crystal & space group & case & theory & remark & result \\
\hline
ordered Ba$_{0.5}$Sr$_{0.5}$Pt$_4$B & P6/mmm, no. 191 & - & DFT (PBEsol) & - & density of states within about 0.4 eV of the Fermi level 0.512 states/eV per atom \\
V2AgGa & P21/m & - & HSE12s & - & density of states within about 0.4 eV of the Fermi level 0.412 states/eV per atom \\
InPdU & P$\bar{6}$2m, no. 189 & $\mathrm{Ni_{Pd}}$ defect (next to 6 In and 3 U), doped with 11.1% nickel & DFT (PBEsol) & - & density of states within about 0.4 eV of the Fermi level 2.236 states/eV per atom; spin polarisation near the Fermi level 72.95 %; net spin moment of the cell 20.55 μB; largest spin moment on one atom 2.020 μB \\
Al$_3$NiCoW$_3$ & P$\bar{6}$2c, no. 190 & - & r2SCAN meta-GGA & - & density of states within about 0.4 eV of the Fermi level 0.739 states/eV per atom; energy of mixing from W3Co2Al3 and W3Ni2Al3 in the P-62m structure 4.889 meV/atom \\
AgSbTe$_2$ & P$\bar{3}$m1, no. 164 & neutral $\mathrm{Ag_{Sb}}$ defect (site 2 of 2), supercell of 36 atoms & HSE12s & - & density of states within about 0.4 eV of the Fermi level 0.363 states/eV per atom \\
CaF2-type NiSi$_2$ & - & $\mathrm{Na_{Ni}}$ defect, on 1 of 8 sublattice sites & rMS-RPBEl & - & density of states within about 0.4 eV of the Fermi level 0.269 states/eV per atom \\
NbSe2 & P63/mmc & Re substituting for Nb (site 1 of 2), 1 in 12 & r²SCAN+D3(BJ) & doubtful: a reported test of magnetic order or of stability may not show what is said of it & density of states within about 0.4 eV of the Fermi level 0.550 states/eV per atom \\
PtPdGe & P4/nmm, no. 129 & neutral $\mathrm{He_{i}}$ defect, supercell of 24 atoms & r2SCAN meta-GGA & - & density of states within about 0.4 eV of the Fermi level 0.200 states/eV per atom \\
Pt6Pd2Cu & P-6m2 & Ir substituting for Pt (next to 3 Pd and 9 Pt), 4.17% Ir & r2SCAN meta-GGA & doubtful & density of states within about 0.4 eV of the Fermi level 1.262 states/eV per atom \\
AuCa$_2$Sr & P4/mmm, no. 123 & $\mathrm{Ni_{Au}}$ defect, on 1 of 8 sublattice sites & r²SCAN+rVV10+SOC & - & density of states within about 0.4 eV of the Fermi level 0.824 states/eV per atom \\
PdTi$_6$Sb$_2$ & P31m, no. 157 & neutral $\mathrm{V_{Sb}}$ defect, supercell of 27 atoms & DFT (PBEsol) & - & density of states within about 0.4 eV of the Fermi level 1.137 states/eV per atom \\
TaHf$_2$TiSe$_8$ & C2/m, no. 12 & - & TM & - & density of states within about 0.4 eV of the Fermi level 0.358 states/eV per atom \\
V$_5$S$_8$ & C2/m, no. 12 & $\mathrm{P_{V}}$ defect (site 1 of 3), doped with 20% phosphorus & AM05 & - & density of states within about 0.4 eV of the Fermi level 0.732 states/eV per atom; spin polarisation near the Fermi level 14.91 %; net spin moment of the cell 4.228 μB; largest spin moment on one atom 1.134 μB \\
Y4ScP5 & I4/m & neutral P vacancy (next to 2 Sc and 4 Y), 30-atom cell & DFT (PBEsol) & - & density of states within about 0.4 eV of the Fermi level 0.243 states/eV per atom \\
MnCr2Co6Ge3 & C2/m & - & N12 & - & density of states within about 0.4 eV of the Fermi level 0.661 states/eV per atom; spin polarisation near the Fermi level 58.92 %; largest spin moment on one atom 2.960 μB \\
Cu$_2$NiSr & R3m, no. 160 & neutral $\mathrm{V_{Sr}}$ defect, supercell of 32 atoms & r²SCAN+rVV10 & - & density of states within about 0.4 eV of the Fermi level 0.491 states/eV per atom \\